- decomposition of adsorbed CC(O)CO to adsorbed CCO and adsorbed CO on the Ir(100) surface: RPBE//rev-vdW-DF2 forward activation barrier from the adsorbed reactant 0.15 eV